Simulation summary

compound  symmetry  functional  average volume per atom [Å3/atom]
cubic Mg₄ZnCd₃Ga₄  P-43m  MS-PBEl  21